DFT results

Ca3Au4Zn7 (space group C2/m) / DFT-r2SCAN / calculated E_g^SOC: 0.00 eV
CuSnP (space group P-6m2) / DFT-HSE06 / calculated E_g^SOC: 0.00 eV
SrIr2Zn9 (space group I4_1/amd) / DFT-r2SCAN / calculated E_g^SOC: 0.00 eV
Nb4FeBi2 (space group I4/mcm) / DFT-r2SCAN / calculated E_g^SOC: 0.00 eV
Sr6Au2O (space group P21/c) / DFT-r2SCAN / calculated E_g^SOC: 0.00 eV
Sb4PTe7 (space group P-3m1) / r2SCAN+rVV10 / calculated E_g^SOC: 0.00 eV
Mo4Rh2Ir3 (space group C2/m) / DFT-r2SCAN / calculated E_g^SOC: 0.00 eV
Tl2RhCl6 (space group R-3) / r2SCAN+rVV10 / calculated E_g^SOC: 0.00 eV
Ce4CIBr4 (space group C2/m) / r2SCAN+U / calculated E_g^SOC: 0.00 eV
AgAlSbS4 (space group Imma) / DFT-HSE06 / calculated E_g^SOC: 0.00 eV
ordered Ba0.5Ca0.5Pd2Sn (space group P-6m2) / DFT-r2SCAN / calculated E_g^SOC: 0.00 eV
Y6SnTe2Se3 (space group C2/m) / DFT-HSE06 / calculated E_g^SOC: 0.00 eV